[r²SCAN+rVV10] CdCl₅K₂Li [Cmc2₁, orthorhombic]: electron effective mass = 0.53 electron masses
[r²SCAN] Mg₈YZn₄ [I4/mmm, tetragonal]: electrons per atom (filled shells, Y 4d) = 3.0, band centre from the Fermi level (filled shells, Y 4d) = -1.36 eV, electrons per atom (filled shells, Zn 3d) = 10, band centre from the Fermi level (filled shells, Zn 3d) = -7.59 eV
[r²SCAN] PdSnZr₄ [P4/mcc, tetragonal]: electrons per atom (filled shells, Zr 4d) = 3.0, band centre from the Fermi level (filled shells, Zr 4d) = -1.37 eV, electrons per atom (filled shells, Pd 4d) = 9.1, band centre from the Fermi level (filled shells, Pd 4d) = -3.98 eV, electrons per atom (filled shells, Sn 5s) = 1.3, band centre from the Fermi level (filled shells, Sn 5s) = -8.03 eV
[r²SCAN] Al₃AuBa [Cmcm, orthorhombic]: elastic constant (C11) = 96.3 GPa, elastic constant (C12) = 57.4 GPa, elastic constant (C13) = 53.1 GPa, elastic constant (C22) = 99.1 GPa, elastic constant (C23) = 39.1 GPa, elastic constant (C33) = 95.7 GPa
[r²SCAN] Mg₃Si₃Sr [Cmcm, orthorhombic]: interband ε2 (3 eV) = 26, interband ε2 (5 eV) = 6.5
[r²SCAN] La6CoIr2Au [R3]: absorption of a small sphere in water (400 to 700 nm) = 17 μm²/μm³, absorption of a small sphere in water (700 to 1350 nm) = 5.9 μm²/μm³
[r²SCAN] NpPt5Si [P4/mmm]: sizes of spin moments (with spin-orbit coupling, Np) = 2.85 μB
[r²SCAN+rVV10] BaBi₂Sn [Cmcm, orthorhombic]: nearest neighbours (Bi–Bi) = 3.18 Å, nearest neighbours (Sn–Bi) = 3.27 Å, nearest neighbours (Ba–Sn) = 3.53 Å
[r²SCAN] BaHg₄Sr [P6/mmm, hexagonal]: reflectance (450 nm) = 38 %, reflectance (550 nm) = 48 %, reflectance (633 nm) = 59 %, reflectance (650 nm) = 61 %
[r²SCAN+U shifted to the HSE06 gap] FeO [C2/c, monoclinic]: calculated onset above band gap = 1.16 eV, onset of direct absorption at 10 per μm = 3.93 eV, direct absorption at 589 nm = 0.00 per μm, efficiency of an ideal solar cell 0.5 μm thick by direct absorption = 1.9 %
[r²SCAN] Cu8Ga3 [C2/m]: volume = 12.2 Å³ per atom
[r²SCAN] Co₂Sc₅Te [I4/mcm, tetragonal]: electrons per atom (filled shells, Sc 3d) = 1.9, band centre from the Fermi level (filled shells, Sc 3d) = -1.58 eV, electrons per atom (filled shells, Co 3d) = 7.9, band centre from the Fermi level (filled shells, Co 3d) = -1.77 eV, electrons per atom (filled shells, Te 5s) = 1.7, band centre from the Fermi level (filled shells, Te 5s) = -12.75 eV